DFT results

When a Zn atom (bonded to 5 O; 3.68 Å from the defect) at an O vacancy (charge +2; the missing O was bonded to 2 In and 2 Ga; nearest metals Ga at 2.2 Å, In at 2.3 Å, Ga at 2.3 Å, In at 2.7 Å and Zn at 3.0 Å) in InGaZnO4 (amorphous) is calculated with r²SCAN (remark: such values missed their lab check; a learned potential made the glass; includes a lasting rearrangement of the glass), the quadrupole coupling C_Q of ⁶⁷Zn is 21.3 MHz and the field-gradient asymmetry η is 0.25.

We ran LAK on r2SCAN geometries on a Zn atom (bonded to 4 O; 2.38 Å from the defect) at an O vacancy holding two H (charge +2; as one H on metal and a hydroxyl; the missing O was bonded to 1 In and 3 Zn; nearest metals Zn at 1.9 Å, Zn at 2.2 Å, In at 2.3 Å, Zn at 2.8 Å and Zn at 3.1 Å) in amorphous In-Zn oxide (In:Zn = 1:5) (remark: such values missed their lab check; a learned potential made the glass) and found that its quadrupole coupling C_Q of ⁶⁷Zn is 20.5 MHz.

When a Zn atom (bonded to 4 O; 2.86 Å from the defect) at an O vacancy holding one H (charge -1; as H on metal; the missing O was bonded to 2 Ga and 1 Zn; nearest metals Ga at 1.8 Å, Zn at 2.0 Å, Ga at 2.4 Å, Zn at 2.5 Å and Zn at 3.1 Å) in amorphous In-Ga-Zn oxide (In:Ga:Zn = 1:3:6) is calculated with LAK on r2SCAN geometries (remark: such values missed their lab check; a learned potential made the glass; it may ionize in a larger cell; metals trap two of the electrons, and in HSE06 such forms are almost never as stable as charge +1), the quadrupole coupling C_Q of ⁶⁷Zn is -19.9 MHz.

When a Zn atom (neighbours O at 1.96, 1.98, 2.03 and 2.43 Å; H at 1.68 Å; nearest metal Ga at 2.72 Å; 1.68 Å from the defect) at interstitial H (charge -1; as H on metal; nearest metals Zn at 1.7 Å, Ga at 1.7 Å, Zn at 2.9 Å, Zn at 3.0 Å and In at 3.3 Å) in amorphous indium gallium zinc oxide with an atomic ratio of In:Ga:Zn = 1:1:2 is calculated with LAK on r2SCAN geometries (remark: such values missed their lab check; a learned potential made the glass; usually not the lowest form at this charge; includes a lasting rearrangement of the glass), the quadrupole coupling C_Q of ⁶⁷Zn is 24.7 MHz and the field-gradient asymmetry η is 0.27.

When a Zn atom (bonded to 4 O and 1 H; to 5 O without the defect; 2.16 Å from the defect) at an O vacancy holding one H (charge +1; as H on metal; the missing O was bonded to 2 In, 1 Ga and 1 Zn; nearest metals In at 2.1 Å, Zn at 2.2 Å, In at 2.2 Å, Ga at 2.5 Å and Zn at 3.0 Å) in amorphous indium gallium zinc oxide with an atomic ratio of In:Ga:Zn = 2:1:1 is calculated with HSE06 on r2SCAN geometries (remark: such values missed their lab check; a learned potential made the glass), the quadrupole coupling C_Q of ⁶⁷Zn is 24.4 MHz.

When a Zn atom (bonded to 4 O at 1.98 to 2.05 Å) in amorphous indium gallium zinc oxide with an atomic ratio of In:Ga:Zn = 1:1:4 (quenched, defect-free, sample ID 3) is calculated with HSE06 on r2SCAN geometries (remark: such values missed their lab check; a learned potential made the glass), the quadrupole coupling C_Q of ⁶⁷Zn is 13.2 MHz.

When a Zn atom (bonded to 4 O; 3.50 Å from the defect) at an O vacancy (charge 0; the missing O was bonded to 2 In and 2 Zn; nearest metals Zn at 1.6 Å, Zn at 1.8 Å, In at 1.9 Å, In at 2.8 Å and Zn at 2.9 Å) in non-crystalline In-Zn oxide of metal composition In:Zn = 1:3 is calculated with LAK on r2SCAN geometries (remark: such values missed their lab check; a learned potential made the glass), the quadrupole coupling C_Q of ⁶⁷Zn is 23.1 MHz.